Simulation summary

At the r²SCAN level, the (110) surface of Ru4CoAl5 in P4/mmm (8.3 Å film) shows a surface energy of 2.44 J m⁻².
According to r2SCAN+rVV10, a neutral S antisite on the Se site (S_{Se}) (site 1 of 5) in Mo₂Ta₂S₃Se₅ in P3m1 (48-atom cell, chemical potentials of the pure elements) has an energy of formation of -0.42 eV.
According to r²SCAN, a (010)-oriented slab of VMoW₂O₈ (around 10 Å in thickness, indices relative to the ordered structure's axes, outermost O exchanged for Se) (remark: doubtful) has a DOS near EF (about ±0.2 eV) of 0.298 states/eV per atom, a spin polarisation of the electronic states near the Fermi level of 4.62 % and a largest local magnetic moment (spin contribution) of 1.577 Bohr magnetons.
According to rSCAN, InPd₂RuMg₃Ge₂ in Amm2 has a DOS near EF (about ±0.4 eV) of 0.389 states/eV per atom.
At the r²SCAN level, an Ir atom occupying a Rh lattice site (Ir_{Rh}) in Zn₇Rh in Fm3̄m (1 of 4 replaced) shows a DOS near EF (about ±0.4 eV) of 0.330 states/eV per atom.
According to r²SCAN, NaCoCaBaN in Imma has an atomic volume of 22.2 Å³/atom.
According to HSE06, Cd₂MgS₃ in Cmc2₁ has a formation energy from the elements of -1.05 eV/atom.
At the PBEsol+D3 level, the (100) surface of AgHg2AlSe4 in I-42m (9.0 Å film) (remark: doubtful: it includes the strain energy of another functional's geometry) shows a surface energy of 0.58 J m⁻².
At the PET-OMat-S (machine-learned potential) level, a Ga atom occupying an In lattice site (Ga_{In}) (6-fold site) in Sn₃In₇ in P6₃mc (1 of 28 replaced) shows a ΔE_sub of 0.01 eV.
At the r²SCAN level, Al substituting for Zn in Ti2RuZn in P4/mmm (1 in 8) shows a cell length a of 3.089 Å, a cell length c of 6.235 Å, an average nearest-neighbor distance at the 8-coordinate dopant site of 2.742 Å and a lattice volume change on a per-atom basis of 0.312 %.
At the HSE06 level, a neutral Pb antisite on the Hg site (Pb_{Hg}) in HgSn₂PbTe₄ in P2/m (supercell size: 32 atoms) shows a DOS near EF (about ±0.4 eV) of 0.197 states/eV per atom.
According to GGA-PBEsol, Na substituting for Ca in CaCd2 in P63/mmc (1 in 12) has a DOS near EF (about ±0.4 eV) of 0.455 states/eV per atom.
At the HSE06 level, Rb2AuBi in Cmcm shows a cell length a of 11.25 Å, a lattice constant b of 8.086 Å and a cell length c of 7.120 Å.
At the HISS level, the (010) surface of Li5NBr2 in Immm (9.0 Å film) shows an ionization potential of 3.72 eV.
At the PET-OMat-S (machine-learned potential) level, a neutral Tl vacancy (site 2 of 2) in RbTl2InBr4 in P2/m (32-atom cell, from the pure elements) shows an energy of formation of 1.18 eV.
According to WC, the SnIn₂Se(1 1 0) surface in I4̄2d (6.7-Å-thick slab) has an electron affinity of 4.17 eV.